First-principles data

the gas-phase ion-pair formation e⁻ + GeH3(SMe) → GeH2(SMe)⁺ + H⁻ + e⁻ was studied in r2SCAN-D4//ωB97X-D3(BJ) (remark: not checked against measurements), where its thermochemical threshold Eth(0 K) equals 9.70 eV.

Within r2SCAN-D4//ωB97X-D3(BJ), the gas-phase dissociative electron attachment e⁻ + BH2(CF3) → BH2⁻ + CF3 (remark: not checked against measurements; a ground state's spin is unsure) is found to have a thermochemical threshold Eth(0 K) of 3.59 eV.

Within CCSD(T)//ωB97X-D3(BJ), the HfCl3⁺ + Cl + 2e⁻ channel in electron ionization of gaseous HfCl4 (remark: not checked against measurements) is found to have a thermochemical threshold Eth(0 K) of 13.00 eV.

Within ωB97M-V//ωB97X-D3(BJ), electron-impact ion-pair formation from gas-phase GaH2(PH3) giving GaH(PH3)⁺ and H⁻ (remark: not checked against measurements) is found to have a thermochemical threshold Eth(0 K) of 8.43 eV.

Within r2SCAN-D4//ωB97X-D3(BJ), the gas-phase dissociative electron attachment e⁻ + EtNH2 → NHEt⁻ + H (parent molecule: ethylamine) (remark: not checked against measurements) is found to have a thermochemical threshold Eth(0 K) of 3.57 eV.

Within PBE0-D3(BJ)//ωB97X-D3(BJ), the dissociative (e,2e) reaction of gas-phase TiOBr leading to neutral TiO and the Br⁺ ion (remark: not checked against measurements) is found to have a thermochemical threshold Eth(0 K) of 15.68 eV.

SiCl2⁻ formation through loss of neutral SiCl3 in DEA to gaseous Si(SiCl3)Cl2 was studied in r2SCAN-D4//ωB97X-D3(BJ) (remark: not checked against measurements), where its thermochemical threshold Eth(0 K) equals 0.32 eV.

the gas-phase ion-pair formation e⁻ + WF5(OtBu) → WF4(OtBu)⁺ (as loosely held pieces) + F⁻ + e⁻ was studied in ωB97M-V//ωB97X-D3(BJ) (remark: not checked against measurements), where its thermochemical threshold Eth(0 K) equals 8.70 eV.

the gas-phase ion-pair formation e⁻ + RuEt(CO) → RuEt⁻ + CO⁺ + e⁻ was studied in r2SCAN-D4//ωB97X-D3(BJ) (remark: not checked against measurements), where its thermochemical threshold Eth(0 K) equals 15.81 eV.

the dissociation of an isolated TiCl3(NH3) molecule into TiCl2(NH3) and Cl⁻ upon capture of a free electron was studied in r2SCAN-D4//ωB97X-D3(BJ) (remark: not checked against measurements), where its thermochemical threshold Eth(0 K) equals 1.03 eV.

the gas-phase dissociative electron attachment e⁻ + Hmmp → (CH3)2COH + CH2OMe⁻ (rearranged) (parent molecule: 1-methoxy-2-methyl-2-propanol) was studied in B2GP-PLYP-D3(BJ)//ωB97X-D3(BJ) (remark: not checked against measurements), where its thermochemical threshold Eth(0 K) equals 1.67 eV.

the gas-phase dissociative ionization e⁻ + nBuSH → CH2CH2SH + C2H5⁺ + 2 e⁻ (parent molecule: 1-butanethiol) was studied in r2SCAN-D4//ωB97X-D3(BJ) (remark: not checked against measurements), where its thermochemical threshold Eth(0 K) equals 11.55 eV.

Within ωB97M-V//ωB97X-D3(BJ), the gas-phase dissociative electron attachment e⁻ + Sn(CH2tBu)Cl3 → Sn(CH2tBu)Cl2⁻ + Cl (remark: not checked against measurements) is found to have a thermochemical threshold Eth(0 K) of 0.69 eV.

the gas-phase dissociative electron attachment e⁻ + SnHMe2 → SnMe2 + H⁻ was studied in PBE0-D3(BJ)//ωB97X-D3(BJ) (remark: not checked against measurements), where its thermochemical threshold Eth(0 K) equals 1.36 eV.

Within ωB97M-V//ωB97X-D3(BJ), the gas-phase dissociative ionization e⁻ + Zr(OtBu)4 → Zr(OtBu)3⁺ + OtBu + 2 e⁻ (remark: not checked against measurements) is found to have a thermochemical threshold Eth(0 K) of 10.59 eV.

the dissociation of an isolated POBr molecule into PBr and O⁻ upon capture of a free electron was studied in B2GP-PLYP-D3(BJ)//ωB97X-D3(BJ) (remark: not checked against measurements), where its thermochemical threshold Eth(0 K) equals 4.98 eV.

Within ωB97M-V//ωB97X-D3(BJ), the dissociation of an isolated SnCl2Br molecule into SnCl2 and Br⁻ upon capture of a free electron (remark: not checked against measurements) is found to have a thermochemical threshold Eth(0 K) of -1.96 eV.

Within PBE0-D3(BJ)//ωB97X-D3(BJ), the gas-phase dissociative ionization e⁻ + GaH3(thf) → GaH2(thf)⁺ + H + 2 e⁻ (thf: tetrahydrofuran) (remark: not checked against measurements) is found to have a thermochemical threshold Eth(0 K) of 8.64 eV.

Within r2SCAN-D4//ωB97X-D3(BJ), the gas-phase dissociative electron attachment e⁻ + HfCl3(OiPr) → HfCl2(OiPr)⁻ + Cl (remark: not checked against measurements) is found to have a thermochemical threshold Eth(0 K) of 4.56 eV.

the WBr2⁺ + Cl + 2e⁻ channel in electron ionization of gaseous WClBr2 was studied in CCSD(T)//ωB97X-D3(BJ) (remark: not checked against measurements), where its thermochemical threshold Eth(0 K) equals 12.19 eV.

Within B2GP-PLYP-D3(BJ)//ωB97X-D3(BJ), the SbF2⁺ + H + 2e⁻ channel in electron ionization of gaseous SbHF2 (remark: not checked against measurements) is found to have a thermochemical threshold Eth(0 K) of 11.23 eV.

the gas-phase ion-pair formation e⁻ + Hf(EtCp)(NMe2)2 → Hf(EtCp)(NMe2)⁺ (rearranged) + NMe2⁻ + e⁻ was studied in B2GP-PLYP-D3(BJ)//ωB97X-D3(BJ) (remark: not checked against measurements), where its thermochemical threshold Eth(0 K) equals 8.68 eV.

Within B2GP-PLYP-D3(BJ)//ωB97X-D3(BJ), the gas-phase dissociative electron attachment e⁻ + SiF3(OtBu) → SiF2(OtBu)⁻ + F (remark: not checked against measurements) is found to have a thermochemical threshold Eth(0 K) of 5.12 eV.

the gas-phase ion-pair formation e⁻ + GeH2(SiH3) → GeH(SiH3)⁺ (rearranged) + H⁻ + e⁻ was studied in PBE0-D3(BJ)//ωB97X-D3(BJ) (remark: not checked against measurements), where its thermochemical threshold Eth(0 K) equals 9.92 eV.